Calculations on LuBiCl6 (C2) with hybrid DFT (HSE06) yield a calculated band-gap energy of 5.0 eV.
With DFT (r2SCAN), we obtain for SrMgTiO<sub>4</sub> (#12) a calculated band-gap energy of 2.9 eV.
Calculations on BaFeSi<sub>2</sub>O<sub>6</sub> (#2) with r2SCAN+U yield a calculated band-gap energy of 2.9 eV.
With r2SCAN+U, we obtain for LaCrF<sub>6</sub> (#166) a calculated band-gap energy of 4.0 eV.
Calculations on KCdHfF<sub>7</sub> (#63) with hybrid DFT (HSE06) yield a calculated band-gap energy of 7.5 eV.
Calculations on MnBe12 (I4/mmm) with r2SCAN+rVV10 yield a calculated band-gap energy of 0.0 eV.
With hybrid DFT (HSE06), we obtain for LuOCl (R-3m) a calculated band-gap energy of 6.1 eV.
With DD-RSH-CAM with spin-orbit coupling, we obtain for SnAs2O7 (C2) a calculated band-gap energy of 6.8 eV.
With r2SCANh, we obtain for Zr<sub>2</sub>I<sub>3</sub>Br (#8) a calculated band-gap energy of 0.8 eV.
Calculations on molybdenum(III) iodide (#193) with r2SCAN+rVV10 yield a calculated band-gap energy of 1.6 eV.
Calculations on ScMnH<sub>8</sub> (#82) (no spin) with DFT (r2SCAN) yield a calculated band-gap energy of 1.8 eV.
Calculations on magnesium molybdate (#12) with DFT-PBE yield a calculated band-gap energy of 4.1 eV.